Computed values

tricopper silicide (space group Pmmn, orthorhombic); r2SCAN meta-GGA; formation energy per atom: -0.06 eV/atom [lab value: Cu3Si (phase not stated): formation enthalpy = -13.6 kJ/mol, or -0.0352 eV/atom]
BaSr2As2 (space group P-3m1); r2SCAN meta-GGA; net magnetic moment μ: 0.00 Bohr magnetons per atom
thallium silicide (Tl3Si26) (space group P3m1, trigonal); r2SCAN+rVV10; mass density: 3.62 g/cm^3; formation energy with respect to competing phases: 41 meV atom⁻¹; cohesion energy: 4.52 eV/atom; electronic DOS g(E_F): 0.05 per eV per atom
Ni-Rh-Pt-Cd compound Ni26Rh2Pt49Cd (space group P3, trigonal); r2SCAN meta-GGA; largest local moment: 1.17 Bohr magnetons; magnetic polarization J: 0.01 T; abs(P(E_F)): 1 %; energy change from FM to the most stable non-FM ordering: -44 meV per magnetic atom
PbMgV2O8 (space group C2/m); r2SCAN+U; mass density: 4.84 g/cm^3; formation energy with respect to competing phases: 28 meV atom⁻¹
cesium zirconium bismuth nitride (Cs2Zr27Bi18N18) (space group C2/m, monoclinic); r2SCAN meta-GGA; net magnetic moment μ: 0.00 Bohr magnetons per atom
scandium hafnium titanium carbide (Sc3Hf2TiC4) (space group C2/m, monoclinic); r2SCAN meta-GGA; modulus of rigidity (G): 79 GPa; tensile modulus: 195 GPa
manganese hafnium nitride (MnHf2N4) (space group Fd-3m, cubic); r2SCAN meta-GGA; volume: 12.2 Å3/atom